DFT results

Crystal  Space group  System  Method  Remark  Result
Ti2Co3Pt3  Pmmm  -  r2SCAN  -  B0 215 GPa
MgGa2SiN4  I-42m  Si-on-Mg antisite (SiMg)  a hydrogen-like model (on r²SCAN's band mass)  a hydrogen-like estimate  donor ionisation energy EC − ED calculated with HSE06 0.05 eV; HSE06 depth of the defect's deepest level from the nearer band edge 0.19 eV
Cu2ZnSiTeSe3  Cm  -  r²SCAN+rVV10  -  E_form -0.39 eV/atom
KBa7Sr8O16  C2/m  (10-1)-oriented surface  r2SCAN  -  surface formation energy 0.49 J m-2
C54 titanium disilicide  Fddd  Ni in dilute solid solution  r2SCAN  -  Si-site substitutional solution enthalpy of Ni 1.19 eV; heat of solution of nickel on the silicon sublattice at the solubility limit 2.30 eV; volume change per Ni atom substituting for Si 0.6 Å^3; Ni_Si–vacancy binding energy 0.47 eV
bismuth(III) azide  P-1  -  r²SCAN+D4  -  ρ_calc 4.06 g/cm3; energy relative to the most stable decomposition products 576 meV/atom
ZrIrSn  P-62m  (20-21) surface  r2SCAN  -  surface formation energy 1.54 J m-2
Mg4TeS3  Pm-3m  -  TDDFT on the F centre (PBE0, in an embedded cluster)  -  average TD-DFT excitation energy of the F-center absorption band 3.31 eV; lowest F-center absorption energy (TDDFT) 3.31 eV; F-center band splitting (TDDFT) 0.00 eV
tetragonal CsPb2Cl5  -  (103)-oriented surface  r²SCAN+rVV10  -  surface formation energy 0.29 J m-2
Y15Ag16ScSe32  P1  (1-11)-oriented surface  r2SCAN  -  surface formation energy 0.56 J m-2
ZrTi2N4  Cmcm  -  r2SCAN  -  minimum anti-site pair energy 1.19 eV
Ga4BiAs3  P-43m  (110)-oriented surface  HSE06, as a correction to r²SCAN+rVV10  -  ionization energy (HSE06) 4.79 eV; EA (HSE06, most stable surface) 4.34 eV